(11$\bar{2}$0)-oriented copper chromium disulfide surface in R3m, no. 160, 5.2 Å film by GGA-PBEsol → maximum local spin moment 2.728 μ_B
FeGe$_2$TaO$_6$ in Fm$\bar{3}$m, no. 225 by GGA-PBEsol → maximum local spin moment 0.896 μ_B
VNbMn$_2$O$_7$ in Cm, no. 8 by PBEsol0 → maximum local spin moment 4.013 μ_B
V$_2$Cl$_3$Br$_3$, atomically thin sheet by SCAN → maximum local spin moment 1.975 μ_B
BFN in P4/mmm, no. 123 by HSE → maximum local spin moment 4.231 μ_B
MnLiKO$_2$ in C2/m, no. 12, V$_{\mathrm{O}}$[0] defect (5-fold site), 30-atom cell by RPBE → maximum local spin moment 4.474 μ_B
CoNi3O4 in P2/m by GGA-PBEsol → maximum local spin moment 2.292 μ_B
CdMnZnTe3 in Imm2, (010) surface, 8.8 Å film by GGA-PBEsol → maximum local spin moment 4.190 μ_B
Sn$_2$CoMnO$_6$ in R3, no. 146 by GGA-PBEsol (remark: not the ground state) → maximum local spin moment 4.271 μ_B
MgP$_2$Mo$_2$O$_{10}$ in P1, no. 1, V$_{\mathrm{Mo}}$[0] defect (site 2 of 2), 30-atom cell by GGA-PBE (remark: doubtful) → maximum local spin moment 0.399 μ_B
tungsten(VI) oxide in P4/nmm, no. 129, W$_{\mathrm{i}}$[0] defect, 32-atom cell by DFT-LDA → maximum local spin moment 1.824 μ_B
In$_5$P$_2$As$_3$ in Cm, no. 8, V$_{\mathrm{In}}$[0] defect (site 5 of 5), 30-atom cell by DFT-LDA → maximum local spin moment 0.264 μ_B
AuCrS2 in R-3m, (11-20) surface, 7.1 Å film by r²SCAN → maximum local spin moment 3.110 μ_B
alpha-molybdenum trichloride, atomically thin sheet, 2 layers by GGA-PBEsol → maximum local spin moment 0.756 μ_B
CoCl2 in P-3m1, sheet, 2 layers by HSEsol → maximum local spin moment 2.660 μ_B
CdMgS$_2$O$_8$ in Amm2, no. 38, N$_{\mathrm{O}}$ defect (site 2 of 4), 12.5% N by r²SCAN (remark: doubtful) → maximum local spin moment 0.568 μ_B
BZO in I4/mcm, no. 140, N$_{\mathrm{O}}$ defect (6-fold site), 16.7% N by r²SCAN (remark: doubtful) → maximum local spin moment 0.586 μ_B
BaPbV2Se6 in P-6m2 by HSE → maximum local spin moment 1.872 μ_B
SbFeO$_3$ in R3m, no. 160 by GGA-PBE → maximum local spin moment 3.736 μ_B
H4MnO2Cl2 in C2/m by optB86b-vdW (remark: not the ground state) → maximum local spin moment 4.458 μ_B
CrSiTe3, sheet by GGA-PBE → maximum local spin moment 3.167 μ_B
dysprosium niobate in P2/c, no. 13 by HSE → maximum local spin moment 4.941 μ_B
VTaTi$_2$O$_8$ in P1, no. 1 by r²SCAN → maximum local spin moment 1.434 μ_B
manganese(II) sulfide in R$\bar{3}$m, no. 166 by DFT-LDA → maximum local spin moment 3.975 μ_B [measured: MnS (α, Fm-3m): ordered moment = 5 μB (for Mn, low temperature, neutron diffraction)]